{"formula": "CdZn3O4", "sg": "Cm, #8", "xc": "SevenNet-0+D3(BJ) (machine-learned potential)", "formation energy [eV per atom]": -1.3}
{"formula": "CoPd2Ni9", "sg": "P4/mmm, #123", "xc": "EAM (force field)", "shear modulus (Hill average) [GPa]": 67.40, "Young's modulus (Hill average) [GPa]": 178.2, "elastic constant C11 [GPa]": 220.0, "elastic constant C12 [GPa]": 142.4, "elastic constant C13 [GPa]": 140.8, "elastic constant C33 [GPa]": 210.5}